At the r2SCAN with HSE06 band edges level, Ag on the Ta site in silver tantalum oxide Ag2Ta4O11 (R-3c, rhombohedral) (6b position, fractional coordinates 0, 0, 0, equilibrated with the material's decomposition products) (remark: further charges may be stable) shows a formation energy with Fermi level in mid gap of 1.97 eV.